{"compound": "Pd5S2 (001) surface", "space_group": "#15", "system": "10.7-Å-thick slab", "method": "HSEsol", "DOS within ~0.2 eV of E_F [states/eV per atom]": 0.259}
{"compound": "In3SnBi", "space_group": "#12", "system": "cadmium on the indium site (Cd_In) (next to 3 Bi, 6 In and 3 Sn), 1/18 substitution", "method": "SOGGA11", "remark": "doubtful", "DOS within ~0.4 eV of E_F [states/eV per atom]": 0.462}
{"compound": "TaIr3", "space_group": "R-3m", "system": "(0001) surface, 4.5 Å film", "method": "HSE12s", "electron work function [eV]": 4.86}
{"compound": "Li3VOF5", "space_group": "#1", "system": "iron on the vanadium site (Fe_V), 1/4 substitution", "method": "HSE06", "remark": "doubtful: the cell isn't fully relaxed", "theoretical maximum gap around the Fermi energy [eV]": 2.323, "theoretical occupied-unoccupied gap [eV]": 2.323, "total magnetic moment per cell [Bohr magnetons]": 7, "largest on-site spin moment [Bohr magnetons]": 3.174}
{"compound": "Ca2PtO4", "space_group": "Cmmm", "system": "neutral O vacancy (4-fold site), 28-atom cell, from the pure elements", "method": "r²SCAN+D3(BJ)", "formation energy [eV]": 3.02}
{"compound": "CsFeS2O8", "space_group": "#147", "system": "neutral vacant oxygen site (Va_O) (2-fold site), simulation box of 36 atoms", "method": "GGA-PBEsol", "remark": "not the ground state", "theoretical maximum gap around the Fermi energy [eV]": 0.746, "theoretical occupied-unoccupied gap [eV]": 0.746}
{"compound": "RbMgCrF6 (11-20) surface", "space_group": "#149", "system": "7.8-Å-thick slab", "method": "GGA-PBEsol", "IP [eV]": 5.69}
{"compound": "ScHf2Si2", "space_group": "P4/mbm", "method": "r²SCAN", "volume [Å3/atom]": 18.2}